| Crystal | Space group | Case | Method | Isotropic ¹¹B hyperfine coupling a [MHz] | Axial ¹¹B hyperfine coupling b (A∥ = a + 2b) [MHz] | Quadrupole coupling eQVzz/h of ¹¹B [MHz] | Net spin on the atom (in its Voronoi cell) [electrons] |
|---|---|---|---|---|---|---|---|
| BN | F-43m | Mg on B's site next to Mg on B's site, charge -1, spin 1/2, about C2v symmetry, nucleus: B with 4 N at 1.53 to 1.58 Å, 4.05 Å from the atom with the most spin, mean of 2 alike | DD-PBE0 on HSE06 geometries | -2.20 | 1.03 | -0.37 | 0.003 |